DFT results

| crystal | system | theory | remark | result |
|---|---|---|---|---|
| bare monoclinic HfO2(001) substrate | ordered monolayer of the thiol C6H6S (R-SH → RS* + H*, R = phenyl, H* on a surface anion), Γ = 2.53 molecules nm⁻², 2/cell | r²SCAN+rVV10 on rev-vdW-DF2 geometries | not checked against measurements; includes a rearrangement of the surface | reaction energy per molecule (from the uncoated surface and the gas, negative if favourable) -2.18 eV |
| bare W(110) | ordered monolayer of the phosphonic acid C4H11O3P (R-PO(OH)2 → RPO3* + H2, R = butyl), 4.72 molecules per nm², 1 per cell | optB88-vdW on rev-vdW-DF2 geometries | not checked against measurements | reaction energy per molecule (from the uncoated surface and the gas, negative if favourable) -3.91 eV |
| bare Cu(111) surface | ordered monolayer of the phosphonic acid C8H19O3P (R-PO(OH)2 → RPO3H* + ½ H2, R = octyl), Γ = 3.64 molecules nm⁻², 1/cell | BEEF-vdW on rev-vdW-DF2 geometries | not checked against measurements | reaction energy per molecule (from the uncoated surface and the gas, negative if favourable) -1.26 eV; work function of the uncoated surface 4.99 eV |
| bare Ru(0001) surface | ordered monolayer of the phosphonic acid C4H11O3P (R-PO(OH)2 → RPO3H* + ½ H2, R = butyl), Γ = 3.97 molecules nm⁻², 1/cell | r²SCAN+rVV10 on rev-vdW-DF2 geometries | not checked against measurements | reaction energy per molecule (from the uncoated surface and the gas, negative if favourable) -2.61 eV; work function of the uncoated surface 5.17 eV |
| bare Mo(110) surface | ordered monolayer of the phosphonic acid C12H27O3P (R-PO(OH)2 → RPO3* + H2, R = dodecyl), Γ = 3.58 molecules nm⁻², 1/cell | rev-vdW-DF2 | not checked against measurements | reaction energy per molecule (from the uncoated surface and the gas, negative if favourable) -4.26 eV; reaction energy per area (from the uncoated surface and the gas, negative if favourable) -15.2 eV/nm²; work function of the uncoated surface 4.86 eV |
| pristine (0001) face of the α polymorph of Al2O3 | ordered monolayer of the sulfonic acid C8H18O3S (R-SO3H → RSO3* + H*, R = octyl, H* on a surface anion), Γ = 2.56 molecules nm⁻², 1/cell | rev-vdW-DF2 | not checked against measurements | reaction energy per molecule (from the uncoated surface and the gas, negative if favourable) -3.39 eV; reaction energy per area (from the uncoated surface and the gas, negative if favourable) -8.7 eV/nm² |
| bare Cu2O(111) | ordered monolayer of the carboxylic acid C13H26O2 (R-COOH → RCOO* + H*, R = dodecyl, H* on a surface anion), 4.84 molecules per nm², 3 per cell | BEEF-vdW on rev-vdW-DF2 geometries | not checked against measurements; a non-stoichiometric surface may be more stable; not every molecule is bonded to the surface; protons moved, so the layer isn't quite the equation's product; includes a rearrangement of the surface | reaction energy per molecule (from the uncoated surface and the gas, negative if favourable) -1.72 eV |
| bare rutile TiO2(110) | ordered monolayer of the thiol C18H38S (R-SH → RS* + H*, R = octadecyl, H* on a surface anion), 3.49 molecules per nm², 2 per cell | rev-vdW-DF2 | not checked against measurements; sensitive to the slab's thickness; protons moved, so the layer isn't quite the equation's product | reaction energy per molecule (from the uncoated surface and the gas, negative if favourable) -2.31 eV; reaction energy per area (from the uncoated surface and the gas, negative if favourable) -8.1 eV/nm² |